DFT results

Crystal, Symmetry, Functional, Result
K2Se5, P212121, r2SCAN+rVV10 shifted to the HSE06 gap, refractive index in the long-wavelength limit 2.59; high-frequency dielectric constant 6.72; refractive index at a wavelength of 589 nm 3.23; birefringence in the long-wavelength limit 0.144; Δn at 589 nm 0.218; threshold energy for direct absorption of 1 per micrometer 1.72 eV
C10H16Cl4CuN2, No. 1, r2SCAN+rVV10 shifted to the HSE06 gap, refractive index in the long-wavelength limit 1.68; high-frequency dielectric constant 2.84; refractive index at a wavelength of 589 nm 1.72; birefringence in the long-wavelength limit 0.025; Δn at 589 nm 0.028; constringence 23
CuMoF6, No. 139, r2SCAN+U shifted to the HSE06 gap, refractive index in the long-wavelength limit 1.55; high-frequency dielectric constant 2.40; refractive index at a wavelength of 589 nm 1.61; birefringence in the long-wavelength limit 0.067; Δn at 589 nm 0.120; threshold energy for direct absorption of 1 per micrometer 2.40 eV
NaHg2GaCl4, No. 1, r2SCAN+rVV10 shifted to the HSE06 gap, refractive index in the long-wavelength limit 1.99; high-frequency dielectric constant 3.97; refractive index at a wavelength of 589 nm 2.10; birefringence in the long-wavelength limit 0.212; Δn at 589 nm 0.322; constringence 11